Within r²SCAN+rVV10, antipolar orthorhombic (Pbca) Hf0.5Zr0.5O2 with Ni on 9.38% of the cation sites and compensating vacancies on 4.69% of the O sites (stress-free, one quasi-random Zr15Hf14Ni3O61 cell) (remark: not checked against measurements; an electronic state is unsure) is found to have a shortest edge length of the pseudo-cubic unit cell of 5.018 angstrom, an intermediate edge length of the pseudocubic cell of 5.082 angstrom and a longest pseudocubic axis of 5.190 angstrom.

Within PBE0-D3(BJ), gaseous Ni(guan)2 (guan: N,N'-diisopropyl-2-dimethylamidoguanidinato) (remark: a ground state's spin is unsure) is found to have a relative energy of the triplet state (singlet = 0) of 12.6 kJ mol⁻¹.

Within transition-state theory on rev-vdW-DF2//r²SCAN+rVV10, RuO4 adsorbed on a full inhibitor layer of pivalic acid (bound by tBuCOOH → C5H9O2* + ½ H2; 3.4 per nm²), less one molecule per cell, on bare copper(111) (1.48 nm² cell, gas at 10 Pa) (remark: not checked against measurements; the inhibitors move aside, over an unknown barrier; with estimated vibrations) is found to have a log10(equilibrium coverage) of the molecularly adsorbed species at 250 °C, as a fraction of sites and with reactions neglected of 0.0.

Within rev-vdW-DF2//r²SCAN+rVV10, the reaction O-[C4H12NSi]* + MoO2Cl2 → O-MoOCl2(O[C4H12NSi])* at a full inhibitor layer of bis(dimethylamino)dimethylsilane (bound by SiMe2(NMe2)2 + H* → SiC4H12N* + C2H7N; 3.1 per nm²) on amorphous Ta2O5 surface with an OH density of 4.7 nm⁻² (1.27 nm² cell) (remark: not checked against measurements; one patch of a glass that a learned potential made; the slab has a lower form) is found to have a transition-state energy relative to the separated reactants of 1.53 eV, an activation barrier from the adsorbed state of 2.25 eV and a reaction energy before product desorption, relative to the separated reactants of 0.11 eV.

the barium–tantalum neutral-atom pair in isolation (lowest electronic state found, spin-unrestricted) was studied in scalar-relativistic ωB97M-V (remark: unlike r2SCAN's), where its Nα − Nβ at R = 1.8 Å equals 1, its Nα − Nβ at R = 2 Å equals 1 and its Nα − Nβ at R = 2.2 Å equals 1.

Within LC-ωPBE-D3(BJ)/SMD//B3LYP-D4 with no outer waters, the aqueous equilibrium [Bi(H2O)8]³⁺ + C5H7O2⁻ ⇌ [Bi(C5H7O2)(H2O)6]²⁺ + 2 H2O (ligand, in any protonation state: acetylacetonate) (remark: the same calculation in ωB97M-V/SMD missed its lab check; the method's mean absolute error on like measurements is 8.8 log units) is found to have a log K for binding at 25 °C of 19.1.

Within transition-state theory on HSE06-D3(BJ)//r²SCAN+rVV10, dichlorobis(cyclopentadienyl)hafnium adsorbed on amorphous TiO2 with 4.1 OH per nm² (1.46 nm² cell) (remark: not checked against measurements; one patch of a glass that a learned potential made) is found to have an activation energy for molecular desorption from the Arrhenius equation at 250 °C of 1.53 eV, a log10[k_des,mol (s⁻¹)] at 150 °C of 0.7, a log10[k_des,mol (s⁻¹)] at 250 °C of 4.2, a log10[k_des,mol (s⁻¹)] at 350 °C of 6.5 and a log10[k_des,mol (s⁻¹)] at 450 °C of 8.2.

The reaction Si-H* + MoO2Cl2 → Si-Cl* + MoHO2Cl on Si(100)-(2×1), with one H on each dimer atom (1.18 nm² cell) was studied in optB88-vdW//r²SCAN+rVV10 (remark: r2SCAN+rVV10 missed its lab check on barriers), where its transition-state energy relative to the separated reactants equals 0.46 eV.

The nitrogen-hydrogen pair (N_{O}–H_{i}) in m-HfO2 (charge +1, spin 1/2, on the O site with 3 Hf at a mean 2.08 Å, about C1 symmetry, nucleus: O with 3 Hf at 2.05 to 2.16 Å, 2.5 Å from the atom with the most spin) was studied in DFT-HSE06 (remark: this charge is never the stable one), where its ¹⁷O hyperfine coupling (Axx + Ayy + Azz)/3 equals -22.2 MHz, its uniaxial hyperfine constant b of the oxygen-17 nucleus (A∥ = a + 2b) equals -17.3 MHz, its local spin population from Voronoi analysis equals 0.101 electrons, its s-projected spin magnetization within the atom's PAW sphere equals 0.003 electrons and its integrated p spin density inside the atomic PAW sphere equals 0.088 electrons.

Within r²SCAN+rVV10, the etch step (*CH2)(*O)2SiF + HF(g) + HF(g) → (*CH2)(*O)SiF2 + *OH + HF(g) (HF breaking the Si-O back bond, with a second HF as the proton's relay; CH2 in place of one of the site's O neighbours) on (101) surface of α-cristobalite SiO2 with a single-silanol density of 4.9 nm⁻² (1.63 nm² cell) is found to have a Si-F distance at the transition state (a bond that the reaction forms) of 1.98 Å, a F-H distance at the transition state (a bond that the reaction forms) of 1.14 Å, a O-H distance at the transition state (a bond that the reaction forms) of 1.06 Å, a F-H distance at the transition state (a bond that the reaction breaks, shorter of two) of 1.12 Å, a F-H distance at the transition state (a bond that the reaction breaks, longer of two) of 1.38 Å and a silicon–oxygen separation in the transition state for the bond that breaks of 1.75 angstrom.

the gas-phase DEA reaction CH3CHF2 + e⁻ → CH3CF2 + H⁻ (parent molecule: 1,1-difluoroethane) was studied in ωB97M-V//ωB97X-D3(BJ) (remark: not checked against measurements), where its thermodynamic threshold energy at 0 K equals 3.51 eV.

An O atom (bonded to 1 Si at 1.61 Å and 1 Hf at 1.89 Å with an angle of 133°; 1.8 Å into the amorphous HfO2 from the SiO2/HfO2 interface nearest the channel's lower face) in a stack of HfO2/SiO2/Si(001) was studied in r²SCAN ΔSCF on HSE06 geometries (remark: atoms' shifts narrowly missed their lab check; one small model of the interface; includes this model's interface dipole), where its O 1s binding energy shift with respect to the average peak position within the amorphous SiO2 on the upper surface of the channel equals -0.73 eV.